DFT results

According to HSE06, wurtzite-type AlN substituted with calcium on 18.8% of the cation sites and compensating nitrogen vacancies on 6.25% of the nitrogen sites (stress-free, one quasi-random Al39Ca9N45 cell) (remark: the same calculation in r2SCAN+rVV10 missed its lab check) has a thickness-mode electromechanical coupling coefficient kt² of 5.3 %.
At the r2SCAN level, w-Al0.75Sc0.25N:B with B at 8.33% of cation sites ((0001) film at +1% biaxial strain, one quasi-random Al32Sc12B4N48 cell) (remark: the same calculation in r2SCAN+rVV10 missed its lab check) shows a thickness-mode electromechanical coupling coefficient kt² of 19.1 %.
At the LDA level, wurtzite AlN co-doped with Zn (8.33% of cation sites) and Zr (8.33% of cation sites) ((0001) film at +3% biaxial strain, one quasi-random Al40Zn4Zr4N48 cell) (remark: the same calculation in r2SCAN+rVV10 missed its lab check) shows a thickness-mode electromechanical coupling coefficient kt² of 23.0 %.
According to LDA, the wurtzite polymorph of GaN ((0001) film at 0% biaxial strain) (remark: not checked against measurements) has a thickness-mode electromechanical coupling coefficient kt² of 1.7 %.
At the r²SCAN+rVV10 level, wurtzite ZnO with Na on 25% of the cation sites and Ga on 25% of the cation sites (stress-free, one quasi-random Zn24Na12Ga12O48 cell) (remark: not checked against measurements; the gap is narrow, which makes responses unsure) shows a thickness-mode electromechanical coupling coefficient kt² of 11.1 %.
According to LDA, wurtzite GaN co-doped with Mg (8.33% of cation sites) and Si (8.33% of cation sites) ((0001) film at -2% biaxial strain, one quasi-random Ga40Mg4Si4N48 cell) (remark: not checked against measurements) has a thickness-mode electromechanical coupling coefficient kt² of 0.9 %.
At the PBEsol level, wurtzite Al0.75Sc0.25N with Zn on 12.5% of the cation sites and compensating vacancies on 4.17% of the N sites (stress-free, one quasi-random Al30Sc12Zn6N46 cell) (remark: the same calculation in r2SCAN+rVV10 missed its lab check) shows a thickness-mode electromechanical coupling coefficient kt² of 22.0 %.
At the HSE06 level, cation-substituted wurtzite AlN with 12.5 Mg and 12.5 Hf atoms per 100 cation sites and all dopants in every other cation layer perpendicular to the c axis (stress-free, Al36Mg6Hf6N48 cell) (remark: the same calculation in r2SCAN+rVV10 missed its lab check) shows a thickness-mode electromechanical coupling coefficient kt² of 10.8 %.